According to r²SCAN, ScTiGe (P-62m) has a V$_{zz}$ at the Sc nucleus of -0.61 ×10²¹ V/m², an EFG asymmetry parameter η at the Sc site of 0.22, an unsigned quadrupole coupling constant (QCC) of Sc of 3.23 MHz, a max. NQR freq. (Sc) of 0.689 MHz, a V$_{zz}$ at the Ti nucleus of -1.66 ×10²¹ V/m² and an EFG asymmetry parameter η at the Ti site of 0.09.

At the r²SCAN level, Sr2RhPd3Ga4 (P-4m2) shows a V$_{zz}$ at the Sr nucleus of -0.76 ×10²¹ V/m², an EFG asymmetry parameter η at the Sr site of 0.94, an unsigned quadrupole coupling constant (QCC) of Sr of 5.59 MHz, a max. NQR freq. (Sr) of 0.862 MHz, a V$_{zz}$ at the Rh nucleus of 2.89 ×10²¹ V/m² and an EFG asymmetry parameter η at the Rh site of 0.00.

At the r²SCAN level, LaPt$_8$Sr$_3$ (R3m) shows a V$_{zz}$ at the La nucleus of 0.43 ×10²¹ V/m², an EFG asymmetry parameter η at the La site of 0.00, an unsigned quadrupole coupling constant (QCC) of La of 2.12 MHz and a max. NQR freq. (La) of 0.454 MHz.

At the r²SCAN level, AgScSn (P-62m) shows a V$_{zz}$ at the Sc nucleus of 1.48 ×10²¹ V/m², an EFG asymmetry parameter η at the Sc site of 0.77, an unsigned quadrupole coupling constant (QCC) of Sc of 7.89 MHz, a max. NQR freq. (Sc) of 1.58 MHz, a V$_{zz}$ at the Ag nucleus of -0.51 ×10²¹ V/m² and an EFG asymmetry parameter η at the Ag site of 0.52.

According to r²SCAN, CoNb$_2$Zn$_3$ (P6$_3$/mmc) has a V$_{zz}$ at the Nb nucleus of 2.40 ×10²¹ V/m², an EFG asymmetry parameter η at the Nb site of 0.00, an unsigned quadrupole coupling constant (QCC) of Nb of 18.6 MHz, a max. NQR freq. (Nb) of 3.10 MHz, a V$_{zz}$ at the Co nucleus of 3.06 ×10²¹ V/m² and an EFG asymmetry parameter η at the Co site of 0.00.

At the r²SCAN+rVV10 level, CH$_3$EuO$_7$S (P4$_1$) shows a V$_{zz}$ at the C nucleus of 4.43 ×10²¹ V/m², an EFG asymmetry parameter η at the C site of 0.56, a V$_{zz}$ at the S nucleus of 1.01 ×10²¹ V/m², an EFG asymmetry parameter η at the S site of 0.32, an unsigned quadrupole coupling constant (QCC) of S of 1.69 MHz and a max. NQR freq. (S) of 0.858 MHz.

At the r²SCAN level, Fr$_3$Ga$_8$In (I-4m2) shows a V$_{zz}$ at the In nucleus of -2.93 ×10²¹ V/m², an EFG asymmetry parameter η at the In site of 0.00, an unsigned quadrupole coupling constant (QCC) of In of 54.6 MHz and a max. NQR freq. (In) of 9.11 MHz.

At the r²SCAN level, CdO$_7$SbTiYb (Imma) shows a V$_{zz}$ at the Sb nucleus of 7.31 ×10²¹ V/m², an EFG asymmetry parameter η at the Sb site of 0.75, an unsigned quadrupole coupling constant (QCC) of Sb of 96.0 MHz and a max. NQR freq. (Sb) of 26.4 MHz.

According to r²SCAN+rVV10, Rb3CeSc2S6 (C2/m) has a V$_{zz}$ at the Sc nucleus of 0.58 ×10²¹ V/m², an EFG asymmetry parameter η at the Sc site of 0.14, an unsigned quadrupole coupling constant (QCC) of Sc of 3.10 MHz and a max. NQR freq. (Sc) of 0.663 MHz.

According to r²SCAN, AuGdLa$_2$O$_6$ (P-1) has a V$_{zz}$ at the La nucleus of -6.58 ×10²¹ V/m², an EFG asymmetry parameter η at the La site of 0.67, an unsigned quadrupole coupling constant (QCC) of La of 32.8 MHz, a max. NQR freq. (La) of 6.69 MHz, a V$_{zz}$ at the Gd nucleus of 28.5 ×10²¹ V/m² and an EFG asymmetry parameter η at the Gd site of 0.20.

According to r²SCAN, In$_5$LaSc$_4$ (P4/mmm) has a V$_{zz}$ at the La nucleus of -6.88 ×10²¹ V/m², an EFG asymmetry parameter η at the La site of 0.00, an unsigned quadrupole coupling constant (QCC) of La of 34.2 MHz and a max. NQR freq. (La) of 7.34 MHz.

According to r²SCAN, CoSn$_2$ (cobalt distannide) (C2/m) has a V$_{zz}$ at the Co nucleus of -1.41 ×10²¹ V/m², an EFG asymmetry parameter η at the Co site of 0.05, an unsigned quadrupole coupling constant (QCC) of Co of 14.4 MHz and a max. NQR freq. (Co) of 3.08 MHz.